DFT results

| Crystal | Space group | Functional | Relative energy of the fluorite form [meV per atom] |
|---|---|---|---|
| β-PbO2 | P42/mnm | r²SCAN | 120 |
| mercuric fluoride | P4₂/mnm, #136 | r²SCAN | -50 |